r²SCAN+rVV10 run on monoclinic Ag8Cd3AuGe4Te12Se4 (Cm, no. 8) finished: E_f = -0.16 eV atom⁻¹
HSE06 (on a learned potential's structures, which DFT didn't relax again where its forces were small, with any size correction from that potential's own relaxations, and in HSE06's lattice) run on CaNiSi2O6 (C2/c) finished: HSE06-calculated migration energy E_m of Cu_i along the easiest route = 0.296 eV
RPBE run on hexagonal Ti2AlO (P63/mmc, no. 194), (10-10) facet, slab: large finished: DFT (RPBE) adsorption energy for F* = -1.675 eV
RPBE run on Zr5O2N5 (C2/m), (101) surface finished: DFT (RPBE) adsorption energy for H* = -0.553 eV
r²SCAN run on cubic palladium monosilicide (P213, no. 198), (110) facet finished: vacuum work function = 4.75 eV
r²SCAN+rVV10 run on monoclinic Cu2ZnSiSeS3 (Cm, no. 8) finished: E_f = -0.62 eV atom⁻¹
r²SCAN+rVV10 run on In3Se2S2 (C2/m) finished: weighted surface energy γ̄ (Wulff shape) = 0.41 J m⁻², fraction of the Wulff shape covered by the predominant {hkl} family = 29 %, flatness of the equilibrium crystal habit = 1.351, elongation of the equilibrium crystal shape = 1.02, Wulff crystal sphericity = 0.89, energy of formation of a 5 nm nanocrystal = -0.601 eV atom⁻¹
r²SCAN run on orthorhombic Zr6ZnIn5 (Cmmm, no. 65), (100) facet finished: vacuum work function = 3.90 eV
r²SCAN+rVV10 run on orthorhombic CsSmSiS4 (P212121, no. 19), (001) facet (remark: 4f levels left out) finished: ionization potential = 4.07 eV
DD-RSH-CAM with spin-orbit coupling run on beta-strontium orthosilicate finished: theoretical E_g^dir − E_g (DD-RSH-CAM) = 0.04 eV
r²SCAN run on cubic RhPS (P213, no. 198), (201) facet (remark: may be polar) finished: E_surf = 1.74 J m⁻²
r²SCAN run on monoclinic Ti3TaN2 (P21/m, no. 11) finished: net magnetic moment μ = 0.00 μB per atom
r²SCAN run on tetragonal CdMn31N32 (I4/mmm, no. 139) finished: compression modulus = 212 GPa
r²SCAN+rVV10 run on orthorhombic BeGeN2 (Pna21, no. 33), (010) facet finished: semilocal EA = 2.31 eV, semilocal IP = 6.45 eV
r²SCAN run on orthorhombic ZrCoSi (Pnma, no. 62), (112) facet finished: E_surf = 2.20 J m⁻²
r²SCAN run on triclinic SrTm7Ta8C16 (P-1, no. 2) finished: E_f = -0.61 eV atom⁻¹
RPBE run on tetragonal RhIn3 (P42/mnm, no. 136), (111) facet finished: E_surf = 0.55 J m⁻²
r²SCAN run on triclinic Fe15RuPt40 (P1, no. 1) finished: density ρ = 17.64 g/cc, decomposition energy (negative if stable) = 80 meV atom⁻¹, cohesion energy = 5.64 eV atom⁻¹, total DOS at the Fermi energy = 0.70 per eV per atom
r²SCAN run on Mg2NbN3 (C2/m) finished: E_f = -1.24 eV atom⁻¹
r²SCAN run on rhombohedral TaNbC2 (R-3m, no. 166), single vanadium impurity atom finished: dissolution energy of vanadium = -0.84 eV, solution energy of V at the solubility limit = 0.37 eV, change in crystal volume on incorporating a single vanadium impurity = -3.1 Å^3
r²SCAN run on MnNi5 (Cmmm), (131) surface (remark: on (131), next to Mn and Ni) finished: r²SCAN co-adsorption energy of adjacent H2 fragments = -1.24 eV
r²SCAN+U run on monoclinic GaV3O9 (C2/c, no. 15), neutral vanadium vacancy finished: change in net spin moment caused by a single vacancy = 1 μB
r²SCAN+rVV10 run on orthorhombic Sr2Sn (Pnma, no. 62) finished: net magnetic moment μ = 0.00 μB per atom
r²SCAN run on tetragonal Cu3Au4 (I4/mmm, no. 139) finished: E_f = -0.05 eV atom⁻¹